crystal  symmetry  system  method  remark  density of states within about 0.2 eV of the Fermi level [states/eV per atom]
YbRu2Ge2  I4/mmm  (100) surface, 6.3 Å film  LDA  doubtful  0.660
L12 Pt3Ag  #221  (311) surface, 4.8 Å film  r²SCAN+SOC  -  1.075